{"formula": "tetragonal Nb-W compound NbW7", "sg": "P4/mmm", "xc": "r²SCAN", "density [g/cm³]": 17.72, "mean distance to the nearest neighbour [Å]": 2.755, "lattice constant a [Å]": 4.505, "lattice constant c [Å]": 6.370, "mean distance from the Nb site to its 8 nearest neighbours [Å]": 2.766}
{"formula": "BeHgCuSe3", "sg": "Imm2", "xc": "r²SCAN", "density [g/cm³]": 6.485, "mean distance to the nearest neighbour [Å]": 2.363, "lattice constant a [Å]": 3.801, "lattice constant b [Å]": 3.846, "lattice constant c [Å]": 17.86}
{"formula": "tetragonal In7 N2 P5", "sg": "I-4m2", "xc": "r²SCAN", "remark": "doubtful", "extinction coefficient at 589 nm": 0.665}
{"formula": "hexagonal Ba-In compound BaIn2", "sg": "P6/mmm", "xc": "WC", "formation energy [eV per atom]": -0.46}
{"formula": "trigonal Ba3 O2 P2 Se6", "sg": "P-3m1", "xc": "GW (G0W0@PBEsol)", "calculated band gap [eV]": 2.42}
{"formula": "orthorhombic cadmium indium bromide CdInBr3", "sg": "Pnma", "case": "at the lattice parameters of MgInBr3", "xc": "GGA-PBEsol", "calculated smallest direct gap [eV]": 1.946}
{"formula": "CuNbS3", "sg": "R-3", "xc": "r²SCAN", "volume [Å³ per atom]": 18.1}
{"formula": "monoclinic Cu2 Hg1 Pb1 S3 Se1", "sg": "Cc", "xc": "GGA-PBEsol", "volume [Å³ per atom]": 22.4}
{"formula": "SrAg4Ge3", "sg": "P4/mmm", "xc": "r²SCAN+D3(BJ)", "density of states within about 0.2 eV of the Fermi level [states/eV per atom]": 0.343}
{"formula": "orthorhombic Nb-Rh compound Nb2Rh3", "sg": "Immm", "xc": "PET-MAD-S 1.6 (machine-learned potential)", "formation energy [eV per atom]": -0.47}
{"formula": "monoclinic C2 Cr3 Hf1 N2", "sg": "C2/m", "xc": "r²SCAN", "lattice constant a [Å]": 11.56, "lattice constant b [Å]": 2.867, "lattice constant c [Å]": 4.910, "density [g/cm³]": 8.656, "mean distance to the nearest neighbour [Å]": 2.046, "β of the conventional cell [°]": 114.3}
{"formula": "Li2HgGeS2Se2", "sg": "Fmm2", "case": "on the lattice of Li2HgSiS2Se2", "xc": "GGA-PBEsol", "shear modulus (Hill average) [GPa]": 14.86, "Young's modulus (Hill average) [GPa]": 40.10, "Poisson's ratio (Hill average)": 0.349, "longitudinal speed of sound in a polycrystal [km/s]": 3.641, "transverse speed of sound in a polycrystal [km/s]": 1.752}